Formula & Symmetry & Case & Method & Remark & Result \\
\hline
Rh$_{3}$Co$_{7}$ intermetallic & Amm2 & (110)-oriented surface, 7.8 Å film & GAM & doubtful: it includes the strain energy of another functional's geometry & specific surface energy 2.3 J/m^2 \\
Zn$_{3}$S$_{2}$Se & Cmc2$_{1}$ & indium dopant on a zinc site (site 3 of 3), 8.33% In & r²SCAN & - & calculated largest gap near E$_{F}$ 1.829 eV; calculated HOMO-LUMO gap 0.000 eV \\
LaRu & P63/mmc & (11-20) surface, 4.9 Å film & HSE06 & - & vacuum work function 2.1 eV \\
ordered GaSb$_{0.75}$As$_{0.25}$ & Cm & - & HSE06 & doubtful: it includes the strain energy of another functional's geometry & ΔH$_{mix}$ relative to GaAs (P63mc) and GaSb (P63mc) 25.59 meV atom⁻¹ \\
calcium magnesium oxide Ca$_{2}$MgO$_{3}$ & P$\bar{3}$m1 & - & LDA & - & orientationally averaged effective hole mass (harmonic average) 0.878 m_0 \\
MgHfZrZn intermetallic & P4mm & (110)-oriented surface, 4.4 Å film & PBEsol & - & specific surface energy 1.5 J/m^2 \\
PdFeCl4 & I-4 & - & r²SCAN-L & - & largest atomic spin magnetic moment 3.540 Bohr magnetons \\
Mg3Zn2 & Immm & (100) surface, 8.8 Å film & PET-OMat-S (machine-learned potential) & - & specific surface energy 0.7 J/m^2 \\